DFT results

nitrided SiO2 on the 4H-SiC{0001} faces, C atom (bonded to 1 H at 1.09 Å and 3 Si at 1.84 to 1.95 Å; bonded to the added H; 0.8 Å into the 4H-SiC from the interface at the C face (000-1) of 4H-SiC) at interstitial H (charge -1; 0.2 Å into the amorphous SiO2 from the interface at the C face (000-1) of 4H-SiC) in a stack by hybrid DFT (HSE06) (remark: one small model of the interface; atoms move off their sites) -> C IAO charge (ground state) -1.00 e
InGaZnO4 quenched into the amorphous state at 3 K ps⁻¹, Zn atom (bonded to 4 O; 2.91 Å from the defect) (the lower in coupling of 2 such) at an O vacancy with one H 3.6 Å away (charge -1; as H on metal; the missing O was bonded to 2 In and 1 Zn; the metals nearest to the vacant site are Zn at 1.4 Å, Ga at 1.5 Å, In at 2.4 Å, Zn at 2.9 Å and Zn at 3.5 Å) by LAK on r2SCAN geometries (remark: such values missed their lab check; a learned potential made the glass; metals trap two of the electrons, and in HSE06 such forms are almost never as stable as charge +1) -> zinc-67 quadrupolar coupling C_Q 28.0 MHz
C2H5 adsorbed on Ru(0001) precovered with 1.9 (EtCp) per nm², 1.59 nm² cell by r2SCAN+rVV10//rev-vdW-DF2 (remark: the same calculation in rev-vdW-DF2 missed its lab check on clean surfaces; the clean surface's cell may differ in width) -> adsorption energy relative to that on the clean surface (positive = destabilized) 0.40 eV
3C-SiC in F-43m, Cr on Si's site, 3C polytype, charge 0, spin 1, about Td symmetry, nucleus: C with 3 Si at 1.88 Å and 1 Cr at 1.95 Å, 1.95 Å from the atom with the most spin, mean of 4 alike by r2SCAN on HSE06 geometries (remark: in a test radical the isotropic part was over 25% off the all-electron value) -> isotropic ¹³C hyperfine coupling constant -18.3 MHz, dipolar part of the ¹³C hyperfine interaction, (A∥ − A_iso)/2 -0.88 MHz